First-principles data

Ga2TaAsO8 [Cmmm, orthorhombic], -1.2% (010) biaxial strain by r²SCAN → maximum distance from As to its first-shell neighbors 1.852 angstrom, ε⊥ (normal to the (010) plane) 0.812 %
Cs2HfCl4Br2 [I4/mmm, tetragonal] by PBEsol → calculated minimum direct band gap 3.608 eV
Zn2La2CuAgP4 [Cm, monoclinic] by r²SCAN → V/N 20.2 Å^3/atom
InAlS3 [Cmc21] by HSE06+D3(BJ) → E_form -1.06 eV atom⁻¹
AgCrO2 (silver chromite) [Cmcm, orthorhombic] by PBEsol → crystallographic density Dx 6.921 g/cm³, mean nearest-neighbor separation 2.003 angstrom, unit cell dimension a 2.962 angstrom, lattice parameter b 4.974 angstrom, lattice constant c 12.50 angstrom, ⟨dNN⟩ (Ag site, 2-fold coordination) 2.102 angstrom; vs measured: AgCrO2 (R-3m): density 6850 kg/m³
Ti2TaW5 [C2/m], +4.5% biaxial strain in the (001) plane by r²SCAN → unit cell dimension a 5.775 angstrom, lattice parameter b 9.392 angstrom, lattice constant c 5.345 angstrom, crystallographic density Dx 14.73 g/cm³, mean nearest-neighbor separation 2.670 angstrom, d_min(Ta–first shell) 2.673 angstrom
wurtzite beryllium sulfide, at p = 4.5 GPa by LDA → calculated minimum direct band gap 5.005 eV
Mo2Ru2CoIrSi6 [Fmm2] by HISS → calculated bandgap 0.00 eV
CdIn2SnO6 [R3, rhombohedral], under uniaxial strain of +3% in the [1-100] direction, other dimensions fixed by PBEsol (remark: doubtful) → static εr 14.7
Al6PAs4Sb [Pmm2] by OFR2 → E_form -0.49 eV atom⁻¹
RbKO2 [C2/c, monoclinic], under uniaxial strain of +2.25% in the [001] direction, other dimensions fixed by PET-MAD-S 1.6+D3(BJ) (machine-learned potential) → lowest optical phonon frequency at Γ (imaginary shown as negative) 62.84 cm⁻¹
MgIn2P2 [R-3m, rhombohedral] by PBEsol → incompressibility 62 GPa
Pb4Se3Te [Pmmm, orthorhombic] by LDA (remark: doubtful: it includes the strain energy of another functional's geometry) → E_form -0.44 eV atom⁻¹
Ge3SeS5 [R3], on the lattice of Pt3SeS5 by SCAN+rVV10 → DOS near EF (about ±0.2 eV) 0.074 states/eV per atom
LiAuMoSe4 [I-4, tetragonal] by LDA (remark: without LO-TO splitting) → highest-frequency Γ mode without LO–TO splitting 350 cm⁻¹
LaAlO3 (lanthanum aluminate) [P6_3/mmc, hexagonal] by r²SCAN → crystallographic density Dx 5.238 g/cm³, mean nearest-neighbor separation 1.965 angstrom, unit cell dimension a 3.722 angstrom, lattice constant c 11.30 angstrom, ⟨dNN⟩ (Al site, 5-fold coordination) 1.993 angstrom; vs measured: LaAlO3 (rhombohedral perovskite, R-3c): density 6.51 g/cm³